| compound | space group | case | experimental value | functional | remark | result |
|---|---|---|---|---|---|---|
| Al5P2As3 | Imm2 | (100) surface, 7.9 Å film | - | DFT (r2SCAN) | doubtful: it includes the strain energy of another functional's geometry | surface energy 0.92 J/m² |
| 6H-ZnS | P63mc | - | band gap 3.84 eV (6H) | HSE06@PBE | - | calculated widest gap near the Fermi level 3.446 eV; calculated gap between filled and empty levels 3.446 eV |
| indium(II) sulfide | C2/m | neutral vacancy on the In sublattice, In-rich chemical potentials, 36 atoms per supercell, biaxial ε_∥ = +1% in (001) | - | r2SCAN+rVV10 | doubtful: it includes the strain energy of another functional's geometry | formation energy 2.76 eV |
| TiTaSi2 | Immm | (010) surface, 9.1 Å film | - | DFT (LDA) | - | density of states within about 0.2 eV of the Fermi level 0.650 states/eV per atom |